Calculated properties

tetragonal CsRh2P2 (I4/mmm, tetragonal) by DFT-r2SCAN → phonon-limited resistivity at 300 K along the most conductive direction (r2SCAN) 13.75 μΩ·cm, resistivity anisotropy ρ_max/ρ_min (r2SCAN) 14.64, phonon-limited resistivity at 77 K from the Ziman formula (r2SCAN) 2.36 μΩ·cm, r2SCAN phonon-limited TCR at 300 K 0.39 % per K, Drude relaxation time at 300 K (r2SCAN) 21.4 fs, unscreened plasma frequency ωp from the r²SCAN functional 3.38 eV
Be2ZrF8 (I-4) by DFT-r2SCAN → D_calc 3.81 g/cm3, energy relative to competing phases 77 meV atom⁻¹, atomisation energy per atom 5.52 eV/atom
orthorhombic AgMoO2(AsO4) (Pnma, orthorhombic) by DFT-HSE06 → calculated Eg (direct) 3.33 eV
orthorhombic CaIn7Ga (Fmm2, orthorhombic) by DFT-r2SCAN → mean absorption cross section per unit volume of a small sphere in water at wavelengths from 700 to 1350 nm 1.4 μm² per μm³, mean absorption cross section per unit volume of a small sphere in water at wavelengths from 400 to 700 nm 6.7 μm² per μm³
CaSnO3 (R-3), temperature: 300 by Boltzmann equation in PET-MAD (on a structure that the potential relaxed and DFT didn't) → average κL at 300 K (MLIP, BTE) 11.60 W/m-K, largest eigenvalue of the κl tensor at 300 K (MLIP + BTE) 12.70 W/m-K, phonon thermal conductivity κph in the direction where it is lowest, from the Boltzmann equation with an ML potential at 300 K 9.40 W/m-K, ratio of maximum to minimum directional lattice thermal conductivity at 300 K from the Boltzmann transport equation with a machine learning interatomic potential 1.35, average isotopically pure lattice thermal conductivity at 300 K (BTE, machine-learning potential) 11.70 W/m-K, mode-averaged relative phonon linewidth ⟨Γ/ω⟩ (MLFF + BTE, 300 K) 1.5 %; vs observed: CaSnO3 (Pnma): thermal conductivity 0.0333 W/(cm K) (ceramic, 338.6 K, sample density 5.08 g/cm3, water absorption 0.57%, longitudinal heat flow)
Li2PdZn (Fm-3m) by DFT-r2SCAN → magnetization M 0.00 μB per atom
monoclinic KBa4Nb3S12 (P2_1, monoclinic) by r2SCAN+rVV10 → cell volume per atom 31.5 Å³ per atom
hexagonal WAl5 (P6_322, hexagonal) by DFT-r2SCAN → D_calc 5.84 g/cm3, energy relative to competing phases -25 meV atom⁻¹, atomisation energy per atom 4.50 eV/atom, DOS(EF) 0.15 per eV per atom; vs observed: WAl5 (P63): density 5.742 g/cm³ (X-ray)